Computed values

At the r²SCAN+rVV10 level, orthorhombic Ba$_{2}$RhAu intermetallic (space group Amm2) shows a net magnetic moment of 0.0 μB/atom.

According to r²SCAN, tetragonal cadmium manganese telluride (Cd$_{3}$MnTe$_{4}$) (space group I$\bar{4}$2m) has a net magnetic moment of 0.0 μB/atom.

According to r²SCAN+rVV10, Hf3ZnN (space group Pm-3m) has a net magnetic moment of 0.0 μB/atom.

At the r²SCAN+rVV10 level, InAsSe (space group Cmc21) shows a net magnetic moment of 0.0 μB/atom.

According to r²SCAN, K4P2O7 (space group P63/mmc) has a net magnetic moment of 0.0 μB/atom.

At the HSE06 level, cubic hafnium tungsten oxide (HfW$_{2}$O$_{8}$) (space group P2$_{1}$3) shows a net magnetic moment of 0.0 μB/atom.

According to r²SCAN+D4, rhombohedral bismuth selenide (Bi$_{3}$Se$_{4}$) (space group R$\bar{3}$m) has a net magnetic moment of 0.0 μB/atom.

At the r²SCAN level, tetragonal LaYIn$_{6}$ intermetallic (space group P4/mmm) shows a net magnetic moment of 0.0 μB/atom.